DFT results

| formula | symmetry | system | method | remark | electron effective mass [m0] |
|---|---|---|---|---|---|
| O3-NaO2Rh | - | - | DFT (PBEsol) | - | 0.84 |
| S3SeZn4 | Pm | - | DFT (PBEsol) | - | 0.15 |
| CdMg4O5 | Cm | - | DFT (PBEsol) | - | 0.31 |
| S5Se3W4 | P3m1 | -1.5% (0001) biaxial strain, out-of-plane dimension fixed | DFT-LDA | - | 0.44 |
| Sr2GaVO6 | Fm-3m | - | RPBE | - | 1.59 |
| Bi4GeSnTe8 | - | 2D slab, in-plane uniaxial ε = +1.5%, ⊥ shortest lattice translation | DFT (PBE) | - | 0.11 |
| O5SnW | Pmn21 | - | DFT (PBEsol) | - | 0.63 |
| C2SiZr | P3m1 | - | DFT (PBE) | doubtful | 0.78 |
| AsBiCl12Li2 | P-1 | - | r²SCAN+SOC | - | 1.53 |
| Ge2SbScTe5 | P3m1 | +1% isotropic strain within the (10-10) plane | rev-vdW-DF2 | doubtful: the k-points may have missed a band edge, or a crossing of bands | 0.16 |
| Mg2Hg2SeTe3 | Pmm2 | - | DFT (PBE) | - | 0.06 |
| HfZr2TiO8 | P2 | +0.75% shear strain between [010] and [001] | DFT (PBEsol) | - | 0.83 |
| GeSi3 | P3m1 | +1.5% biaxial strain in the (0001) plane | GFN1-xTB (tight binding) | - | 0.31 |
| Ga2InP3 | P3m1 | -0.75% isotropic strain within the (0001) plane | GLLB-SC | - | 0.12 |
| InN3ScY | P3m1 | - | DFT (PBEsol) | - | 0.47 |
| BiO8Sc2Ta | I-4 | using the Sc2TaNbO8 cell parameters | r2SCAN meta-GGA | - | 1.21 |
| F2H4N2Sn | C2/m | shear strain of +2.25% between the [001] and [010] directions | rev-vdW-DF2 | - | 0.41 |
| monoclinic Cu2GeS3 | - | - | PBEsol+D3(BJ) | doubtful: the gap is so narrow that the bands may be inverted | 0.08 |
| Cl6Cs2InNa | P4/mmm | external pressure of 8 GPa | r2SCAN meta-GGA | - | 0.51 |
| C2GeSi | P-6m2 | uniaxial strain ε = +1% along [0001] | r²SCAN+D3(BJ) | - | 0.48 |
| Ba2HfO6Zr | P4/mmm | - | AM05 | - | 0.50 |
| zircon-type O4SiZr | - | uniaxial strain ε = +0.75% along [001] | WC | doubtful | 5.07 |
| Al2NP | P-6m2 | - | DFT-LDA | - | 0.13 |
| KScTi2O6 | Amm2 | - | DFT (PBE) | - | 5.15 |